Simulation summary

r²SCAN+rVV10 run on Rb2Y2PaTe6 (space group C2/m) finished: mean electron mass = 2.70 electron masses
r²SCAN+rVV10 run on YFe (space group R-3m) finished: nearest neighbours (Fe–Fe) = 2.34 Å, nearest neighbours (Y–Fe) = 2.84 Å
DFT (r2SCAN) run on Zr2Co2Ga (space group Immm) finished: mean spins with what they induce (Co) = 0.78 μB
DFT (r2SCAN) run on YCoRhSi2 (space group I-4m2) finished: unscreened plasma energy of free electrons = 4.09 eV, least unscreened plasma energy over polarisations = 3.48 eV, lowest plasmon = 17.23 eV, plasmonic quality −ε1/ε2 at 633 nm = 0.22, sunlight absorbed by an opaque piece = 44 %, daylight through a 10 nm film = 35 %
DFT (r2SCAN) run on Ca2CoAuN (space group P4/mmm) finished: colour CIELAB (L*) = 73, colour CIELAB (a*) = 1, colour CIELAB (b*) = 4, colour CIELAB (C*) = 4
r²SCAN+U+rVV10 run on cobalt trifluoride (space group C2/m) finished: electron density of states mass = 37 m_e, effective density of conduction states at 300 K = 5.7e+21 per cm³, distance to the next conduction band of its spin = 0.04 eV, hole mass = 16 m_e, hole mass within layers = 17 m_e, hole density of states mass = 21 m_e
r²SCAN+U run on Bi2MnSnO6 (space group R3) finished: electron density of states mass = 1.1 m_e, effective density of conduction states at 300 K = 2.8e+19 per cm³, distance to the next conduction band of its spin = 0.08 eV, hole mass = 2.7 m_e, hole density of states mass = 4.2 m_e, effective density of valence states at 300 K = 2.2e+20 per cm³
r²SCAN+U+rVV10 run on InCrF6 (space group C2/m) finished: gap slope with pressure = 22.1 meV/GPa, theoretical gap slope with log volume = -0.90 eV, theoretical least direct gap slope with log volume = -0.92 eV, log moment slope with log volume = 0.02, hydrostatic bulk modulus = 40.8 GPa
DFT (r2SCAN) run on LiYb2IrO6 (space group P21/c) finished: volume = 11.0 Å³ per atom
DFT (r2SCAN) run on Sr2CaMg3 (space group P4/mmm) finished: wavelength (dip in reflectance) = 680 nm, reflectance (dip in reflectance) = 54 %
DFT (r2SCAN) run on CoPdZn2 (space group P4/mmm) finished: reflectance (450 nm) = 46 %, reflectance (550 nm) = 52 %, reflectance (633 nm) = 55 %, reflectance (650 nm) = 56 %
r²SCAN+rVV10 run on Rh2SeSCl2 (space group Cm) finished: volume = 20.1 Å³ per atom
DFT (r2SCAN) run on CuZnSb (space group F-43m) finished: shear modulus = 28.3 GPa, Young's modulus = 76.6 GPa, Poisson ratio = 0.35, density = 7.51 g/cm³, hydrostatic bulk modulus = 87.2 GPa, universal anisotropy index = 0.59
DFT (r2SCAN) run on V4Ni2Rh3 (space group C2/m) finished: resistivity times mean free path along worst axis = 21.4 ×10⁻¹⁶ Ω m²
r²SCAN+rVV10 run on TeSe2 (space group P1) finished: theoretical least direct gap = 1.29 eV, theoretical band gap with spin-orbit coupling = 1.03 eV
DFT (r2SCAN) run on Fe4Ni7Ir (space group P-1) finished: resistivity times mean free path along worst axis = 15.0 ×10⁻¹⁶ Ω m², spin polarisation of current = 69 %
DFT (r2SCAN) run on Dy5Si3C (space group P63/mcm) finished: interband ε2 (3 eV) = 12, interband ε2 (5 eV) = 9.8
DFT (r2SCAN) run on Hf2SnB (space group P63/mmc) finished: bulk modulus = 122 GPa
DFT (r2SCAN) run on Ru3Si (space group P4/mmm) finished: resistivity times mean free path along worst axis = 11.4 ×10⁻¹⁶ Ω m²
DFT (r2SCAN) run on Y2Pd2Sn (space group Immm) finished: mean Bader basin volume (Y) = 16.2 Å³, mean Bader basin volume (Pd) = 24.5 Å³, mean Bader basin volume (Sn) = 28.6 Å³
DFT (r2SCAN) run on GdCuSnSe3 (space group Cmcm) finished: volume = 24.2 Å³ per atom
DFT (r2SCAN) run on LaPdSbO6 (space group P312) finished: elastic constant (C11) = 249 GPa, elastic constant (C12) = 132 GPa, elastic constant (C13) = 105 GPa, elastic constant (C33) = 175 GPa, elastic constant (C44) = 59.4 GPa, elastic constant (C15) = -19.4 GPa
DFT (r2SCAN) run on Mg3IrIn (space group P21/m) finished: mean Bader basin volume (Mg) = 6.5 Å³, mean Bader basin volume (Ir) = 43.8 Å³, mean Bader basin volume (In) = 28.6 Å³
DFT (r2SCAN) run on Ta5Cr4Fe (space group P4/mmm) finished: electrons per atom (filled shells, Ta 5d) = 4.0, band centre from the Fermi level (filled shells, Ta 5d) = -2.35 eV, electrons per atom (filled shells, Cr 3d) = 5.2, band centre from the Fermi level (filled shells, Cr 3d) = -1.61 eV, electrons per atom (filled shells, Fe 3d) = 6.9, band centre from the Fermi level (filled shells, Fe 3d) = -2.06 eV